Computed values

CpH adsorbed on N-terminated ε-TaN(10-11)
functional: optB88-vdW//rev-vdW-DF2
remark: the same calculation in rev-vdW-DF2 missed its lab check
adsorption energy (negative if bound): -2.64 eV
formation energy (against CH4(g) and H2(g)): 3.34 eV

Rh(Me-amd)(CO)2 adsorbed on Si-terminated MnP-type RhSi(011) (axes b < a < c), Me-amd: N,N'-dimethylacetamidinate
functional: r2SCAN+rVV10//rev-vdW-DF2
remark: the same calculation in rev-vdW-DF2 missed its lab check; some starts fell apart, so it may be short-lived
adsorption energy (negative if bound): -4.01 eV
formation energy (against Rh(s), CH4(g), NH3(g), H2O(g) and H2(g)): 6.37 eV

MeOH adsorbed on hydroxylated monoclinic HfO2(-111), with 2.3 terminal OH, 2.3 bridging OH and 2.3 H2O per nm², molecularly adsorbed at 0.76 per nm²
functional: rev-vdW-DF2//r2SCAN+rVV10
remark: not checked against measurements
adsorption energy (negative if bound): -1.04 eV

atomic F on the hydroxylated monoclinic ZrO2(001) surface carrying 7.5 bridging OH groups per nm², coverage of 0.93 nm⁻²
functional: rev-vdW-DF2//r2SCAN+rVV10
remark: not checked against measurements; a bond of the surface opens
adsorption energy (negative if bound): -2.84 eV
adsorption energy (against half a free F2 molecule): -1.66 eV

PH3 adsorbed on Si(100)-(2×1) with one OH and one H per dimer, all OH on the same side of the row, molecularly adsorbed at 0.85 per nm²
functional: ωB97M-V//r2SCAN+rVV10
remark: not checked against measurements
adsorption energy (negative if bound): -0.31 eV

Al(CH3)2F adsorbed on Al-terminated Al3Ti(110)
functional: optB88-vdW//rev-vdW-DF2
remark: the same calculation in rev-vdW-DF2 missed its lab check; some starts fell apart, so it may be short-lived
adsorption energy (negative if bound): -1.32 eV
formation energy (against Al(s), CH4(g), HF(g) and H2(g)): -1.65 eV

CH3CH2CH3 adsorbed on the Ru (0001) facet
functional: r2SCAN+rVV10//rev-vdW-DF2
remark: the same calculation in rev-vdW-DF2 missed its lab check
adsorption energy (negative if bound): -0.53 eV
formation energy (against CH4(g) and H2(g)): 0.98 eV

SiF2 adsorbate on a clean TiN(100) substrate, molecularly adsorbed at 0.86 per nm²
functional: r2SCAN+rVV10
remark: this method missed its lab check
adsorption energy (negative if bound): -2.19 eV

SiCl4 on bare tetragonal rutile TiO2(110), molecularly adsorbed at 0.87 per nm²
functional: RPBE-D3//r2SCAN+rVV10
remark: not checked against measurements; depends on the slab's thickness; at best metastable, as a reacted form is lower in r2SCAN+rVV10
adsorption energy (negative if bound): -0.57 eV

CH2NH adsorbate on the Si termination of HfSi(210) (axis convention b < c < a)
functional: rev-vdW-DF2
remark: this method missed its lab check
adsorption energy (negative if bound): -1.88 eV
formation energy (against CH4(g), NH3(g) and H2(g)): 0.53 eV

SiH2(NEt2)2 adsorbed on bare MgO(100), molecularly adsorbed at 0.57 per nm²
functional: rev-vdW-DF2//r2SCAN+rVV10
remark: not checked against measurements
adsorption energy (negative if bound): -1.45 eV

CH3CHCHC(CH3)O adsorbed on Al-terminated RuAl(100)
functional: r2SCAN+rVV10//rev-vdW-DF2
remark: the same calculation in rev-vdW-DF2 missed its lab check
adsorption energy (negative if bound): -2.69 eV
formation energy (against CH4(g), H2O(g) and H2(g)): 3.39 eV